Computed values

According to r²SCAN, the (10-10) Ti4Ru surface in R-3m (d_slab = 6.4 Å) has a mean nearest-neighbour distance of 2.535 Å, a slab thickness between the outermost nuclei of 5.211 Å and a minimum distance between any two atoms of 2.392 Å.
According to r²SCAN, the (101) rutile vanadium dioxide surface (d_slab = 9.5 Å) has a mean nearest-neighbour distance of 1.771 Å, a slab thickness between the outermost nuclei of 8.680 Å and a minimum distance between any two atoms of 1.665 Å.
According to r²SCAN, the (100) CdHg4Se3Te2 surface in Imm2 (d_slab = 8.9 Å) has a mean nearest-neighbour distance of 2.653 Å, a slab thickness between the outermost nuclei of 7.713 Å and a minimum distance between any two atoms of 2.589 Å.
At the PBEsol level, the (110) Zr4CrZn3 surface in P4/mmm (d_slab = 6.9 Å) shows a mean nearest-neighbour distance of 2.760 Å, a slab thickness between the outermost nuclei of 4.714 Å and a minimum distance between any two atoms of 2.630 Å.
According to HSE06, a (110) slab of strontium hexafluorotitanate (SrTiF6) in Fm-3m (d_slab = 9.1 Å) has a mean nearest-neighbour distance of 1.925 Å, a slab thickness between the outermost nuclei of 8.591 Å and a minimum distance between any two atoms of 1.777 Å.
At the HSE06 level, the (010) LaTaN2O surface in P21/m (d_slab = 3.9 Å) shows a mean nearest-neighbour distance of 1.944 Å, a slab thickness between the outermost nuclei of 2.309 Å and a minimum distance between any two atoms of 1.853 Å.
According to PBEsol, a thin (10-10)-oriented layer of La3CoAl3Si2 (thickness t ≈ 12 Å (ordered-cell indices), Y substitution at the outermost La sites) has a mean nearest-neighbour distance of 2.675 Å, a thickness d from the bottommost to the topmost atom of 10.55 Å and a distance from a substituent to the closest unsubstituted atom of the slab of 2.766 Å.
According to r²SCAN, the (010) Mg2CdZnS4 surface in Cm (d_slab = 8.0 Å) has a mean nearest-neighbour distance of 2.356 Å, a slab thickness between the outermost nuclei of 6.478 Å and a minimum distance between any two atoms of 2.246 Å.
At the PBEsol level, the (11-20) GdPtP surface in P-6m2 (d_slab = 10.3 Å) shows a mean nearest-neighbour distance of 2.548 Å, a slab thickness between the outermost nuclei of 8.462 Å and a minimum distance between any two atoms of 2.333 Å.
At the HSE06 level, the (100) surface of KFeAgF6 in C2 (5.9 Å film) shows a mean nearest-neighbour distance of 1.974 Å, a slab thickness between the outermost nuclei of 4.914 Å and a minimum distance between any two atoms of 1.810 Å.
At the r²SCAN level, the (001) LiLaSn2 surface in Cmcm (d_slab = 11.3 Å) shows a mean nearest-neighbour distance of 2.883 Å, a slab thickness between the outermost nuclei of 10.14 Å and a minimum distance between any two atoms of 2.571 Å.
At the r²SCAN level, the (11-20) AgCrTe2 surface in R-3m (d_slab = 7.9 Å) shows a mean nearest-neighbour distance of 2.664 Å, a slab thickness between the outermost nuclei of 6.065 Å and a minimum distance between any two atoms of 2.635 Å.